At the r2SCAN+SOC level, Hf3Ta3W2C8 (space group P2/m) (remark: doubtful: it includes the strain energy of another functional's geometry) shows an energy relative to the composition-weighted average of Ta3WC4 and Hf3WC4 in their R-3m forms of -8.729 meV/atom.